When cubic TaCo [Pm-3m] is calculated with r²SCAN, the formation energy is -0.21 eV atom⁻¹.
When tetragonal CrSb2O4 [P42/mbc] is calculated with r²SCAN, the formation energy is -1.59 eV atom⁻¹.
When Bi2CoSnO6 [P-1] is calculated with r2SCAN+U+rVV10, the formation energy is -1.45 eV atom⁻¹.
When monoclinic RuSbTe4 [P2/m] (spin-restricted) is calculated with r2SCAN+rVV10, the formation energy is -0.21 eV atom⁻¹.
We ran r²SCAN on triclinic Sc(IO3)(SeO4) [P1] and found that its formation energy is -1.36 eV atom⁻¹.
We ran r2SCAN+rVV10 on monoclinic MgPdSb2Te2 [P21] (spin-restricted) and found that its formation energy is -0.37 eV atom⁻¹.
When rhombohedral NiGe6 [R-3m] is calculated with r²SCAN, the formation energy is -0.01 eV atom⁻¹.
We ran r2SCAN+U+rVV10 on monoclinic CrTiF8 [P21] and found that its formation energy is -3.09 eV atom⁻¹.